First-principles data

| Compound | Case | Theory | Remark | Result |
|---|---|---|---|---|
| a free-standing (111) film of 5 cation layers cut from polar orthorhombic (Pca21) Hf0.5Zr0.5O2 | polar axis c, Hf and Zr in alternate planes, with 5 H2O taken up on each face per 45 Å² cell | one-shot HSE06 on r2SCAN+rVV10 orbitals and geometries | this method missed its lab check; some molecules are loosely bound and turn easily; sensitive to the arrangement of H; the k-mesh can miss a band edge | ionization energy (IE) from the bulk VBM at the face with positive polarization charge 5.35 eV; bulk-referenced ionization potential of the negatively polarized surface 7.96 eV |
| substrate-free HfO2 film 6 cation layers thick, cut parallel to the (100) plane of the antipolar Pbca crystal | indexed on a 10.0 × 5.2 × 5.0 Å cell, bare | r2SCAN+rVV10 | not checked against measurements; the k-mesh can miss a band edge | two-surface average ionization energy (IE) 7.45 eV; average electron affinity (EA) of the top and bottom surfaces 3.13 eV; theoretical band-gap energy (counting any surface states) 4.32 eV |
| a free-standing (101) film of 12 cation layers cut from monoclinic (P21/c) ZrO2 | bare | one-shot HSE06 on r2SCAN+rVV10 orbitals and geometries | this method missed its lab check; the k-mesh can miss a band edge | average bulk-referenced IP of the two surfaces 6.89 eV |